DFT results

At the DFT (r2SCAN) level, an In atom (bonded to 5 O; 3.79 Å from the defect) at interstitial H (charge -1; as a hydroxyl; nearest metals Zn at 2.4 Å, In at 2.5 Å, In at 2.5 Å, In at 2.6 Å and Ga at 2.9 Å) in low-density amorphous structure of InGaZnO4 at 5.53 grams per cubic centimetre (remark: not checked against measurements; a learned potential made the glass; it may ionize in a larger cell; metals trap two of the electrons, and in HSE06 such forms are almost never as stable as charge +1; without the cell's charged background, about 0.2 eV higher per unit of positive charge; with the core hole its sign may differ) shows a ΔE_B(In 1s, initial state) with respect to the pristine-film In average of -0.01 eV and an initial-state ΔBE(In 1s) vs. the same atom without the defect of 0.10 eV. At the DFT (r2SCAN) level, an In atom (bonded to 6 O; 2.70 Å from the defect) at interstitial H (charge +1; as a hydroxyl; nearest metals Zn at 2.4 Å, Zn at 2.6 Å, In at 2.7 Å, In at 2.7 Å and In at 2.8 Å) in In-Ga-Zn oxide (amorphous, 2:2:1 metal atomic ratio) (remark: not checked against measurements; a learned potential made the glass; without the cell's charged background, about 0.2 eV higher per unit of positive charge; with the core hole its sign may differ) shows a ΔE_B(In 1s, initial state) with respect to the pristine-film In average of 0.52 eV and an initial-state ΔBE(In 1s) vs. the same atom without the defect of 0.41 eV. At the DFT (r2SCAN) level, an In atom (bonded to 6 O; 2.89 Å from the defect) at an O vacancy holding two H (charge +2; as one H on metal and a hydroxyl; the missing O was bonded to 1 In, 1 Ga and 2 Zn; nearest metals In at 2.0 Å, Zn at 2.2 Å, Zn at 2.4 Å, Ga at 2.6 Å and Zn at 3.5 Å) in amorphous In-Ga-Zn oxide (In:Ga:Zn = 1:1:2) (remark: not checked against measurements; a learned potential made the glass; includes a lasting rearrangement of the glass; without the cell's charged background, about 0.2 eV higher per unit of positive charge; with the core hole its sign may differ) shows a ΔE_B(In 1s, initial state) with respect to the pristine-film In average of -0.10 eV and an initial-state ΔBE(In 1s) vs. the same atom without the defect of 0.15 eV. According to DFT (r2SCAN), an In atom (bonded to 6 O; 2.65 Å from the defect) at interstitial H (charge +1; as a hydroxyl; nearest metals In at 2.6 Å, In at 2.7 Å, Ga at 2.9 Å, In at 3.0 Å and Ga at 3.1 Å) in In-Ga-Zn oxide (amorphous, 3:1:2 metal atomic ratio) (remark: not checked against measurements; a learned potential made the glass; without the cell's charged background, about 0.2 eV higher per unit of positive charge; with the core hole its sign may differ) has a ΔE_B(In 1s, initial state) with respect to the pristine-film In average of -0.39 eV and an initial-state ΔBE(In 1s) vs. the same atom without the defect of 0.12 eV. According to DFT (r2SCAN), an In atom (bonded to 6 O; 3.84 Å from the defect) at interstitial H (charge +1; as a hydroxyl; nearest metals In at 2.9 Å, In at 2.9 Å, In at 2.9 Å, In at 3.1 Å and In at 3.1 Å) in In2O3 in the amorphous state (remark: not checked against measurements; a learned potential made the glass; without the cell's charged background, about 0.2 eV higher per unit of positive charge; with the core hole its sign may differ) has a ΔE_B(In 1s, initial state) with respect to the pristine-film In average of 0.06 eV and an initial-state ΔBE(In 1s) vs. the same atom without the defect of -0.04 eV. According to DFT (r2SCAN), an In atom (bonded to 5 O; to 6 O without the defect; 2.39 Å from the defect) at an O vacancy (charge +2; the missing O was bonded to 2 In, 1 Ga and 1 Zn; nearest metals Zn at 2.1 Å, In at 2.4 Å, Ga at 2.5 Å, In at 2.7 Å and Zn at 3.3 Å) in In-Ga-Zn oxide (amorphous, 3:1:1 metal atomic ratio) (remark: not checked against measurements; a learned potential made the glass; includes a lasting rearrangement of the glass; without the cell's charged background, about 0.2 eV higher per unit of positive charge; with the core hole its sign may differ) has a ΔE_B(In 1s, initial state) with respect to the pristine-film In average of -0.28 eV and an initial-state ΔBE(In 1s) vs. the same atom without the defect of 0.26 eV. At the DFT (r2SCAN) level, an In atom (bonded to 7 O; to 6 O without the defect; 3.61 Å from the defect) at interstitial H (charge +1; as a hydroxyl; nearest metals In at 2.6 Å, In at 2.7 Å, In at 2.8 Å, Ga at 3.0 Å and In at 3.2 Å) in In-Ga-Zn oxide (amorphous, 10:1:1 metal atomic ratio) (remark: not checked against measurements; a learned potential made the glass; without the cell's charged background, about 0.2 eV higher per unit of positive charge; with the core hole its sign may differ) shows a ΔE_B(In 1s, initial state) with respect to the pristine-film In average of -0.07 eV and an initial-state ΔBE(In 1s) vs. the same atom without the defect of 0.11 eV. At the DFT (r2SCAN) level, an In atom (bonded to 5 O; 3.87 Å from the defect) at interstitial H (charge -1; as a hydroxyl; nearest metals In at 2.7 Å, In at 2.7 Å, In at 2.7 Å, In at 2.8 Å and In at 2.9 Å) in indium gallium oxide (amorphous, 3 In per 1 Ga) (remark: not checked against measurements; a learned potential made the glass; it may ionize in a larger cell; metals trap two of the electrons, and in HSE06 such forms are almost never as stable as charge +1; without the cell's charged background, about 0.2 eV higher per unit of positive charge; with the core hole its sign may differ) shows a ΔE_B(In 1s, initial state) with respect to the pristine-film In average of 0.28 eV and an initial-state ΔBE(In 1s) vs. the same atom without the defect of 0.07 eV. At the DFT (r2SCAN) level, an In atom (with a share of the trapped electrons; neighbours O at 2.09, 2.22, 2.28 and 2.34 Å; nearest metal In at 2.88 Å; 2.95 Å from the defect) at interstitial H (charge -1; as a hydroxyl; nearest metals Zn at 2.3 Å, Zn at 2.3 Å, Zn at 2.4 Å, Zn at 2.5 Å and Zn at 2.7 Å) in indium zinc oxide (amorphous, 1 In per 3 Zn) (remark: not checked against measurements; a learned potential made the glass; it may ionize in a larger cell; metals trap two of the electrons, and in HSE06 such forms are almost never as stable as charge +1; includes a lasting rearrangement of the glass; without the cell's charged background, about 0.2 eV higher per unit of positive charge; with the core hole its sign may differ) shows a ΔE_B(In 1s, initial state) with respect to the pristine-film In average of 0.37 eV and an initial-state ΔBE(In 1s) vs. the same atom without the defect of 0.38 eV. According to DFT (r2SCAN), an In atom (bonded to 5 O and 1 H; to 6 O without the defect; 2.05 Å from the defect) at an O vacancy holding one H (charge +1; as H on metal; the missing O was bonded to 3 In; nearest metals In at 2.0 Å, In at 2.2 Å, In at 2.2 Å, Ga at 3.0 Å and Zn at 3.1 Å) in In-Ga-Zn oxide (amorphous, 4:2:3 metal atomic ratio) (remark: not checked against measurements; a learned potential made the glass; without the cell's charged background, about 0.2 eV higher per unit of positive charge; with the core hole its sign may differ) has a ΔE_B(In 1s, initial state) with respect to the pristine-film In average of 0.51 eV and an initial-state ΔBE(In 1s) vs. the same atom without the defect of 0.61 eV. According to DFT (r2SCAN), an In atom (bonded to 5 O; 2.82 Å from the defect) at interstitial H (charge +1; as a hydroxyl; nearest metals In at 2.6 Å, In at 2.6 Å, In at 2.7 Å, In at 2.8 Å and Zn at 3.5 Å) in In-Ga-Zn oxide (amorphous, 5:1:6 metal atomic ratio) (remark: not checked against measurements; a learned potential made the glass; includes a lasting rearrangement of the glass; without the cell's charged background, about 0.2 eV higher per unit of positive charge; with the core hole its sign may differ) has a ΔE_B(In 1s, initial state) with respect to the pristine-film In average of 0.13 eV and an initial-state ΔBE(In 1s) vs. the same atom without the defect of -0.06 eV. According to DFT (r2SCAN), an In atom (bonded to 5 O; 2.65 Å from the defect) at interstitial H (charge +1; as a hydroxyl; nearest metals Ga at 2.4 Å, In at 2.7 Å, In at 2.8 Å, Ga at 2.9 Å and Zn at 3.0 Å) in In-Ga-Zn oxide (amorphous, 2:1:1 metal atomic ratio) (remark: not checked against measurements; a learned potential made the glass; without the cell's charged background, about 0.2 eV higher per unit of positive charge; with the core hole its sign may differ) has a ΔE_B(In 1s, initial state) with respect to the pristine-film In average of 0.12 eV and an initial-state ΔBE(In 1s) vs. the same atom without the defect of 0.33 eV.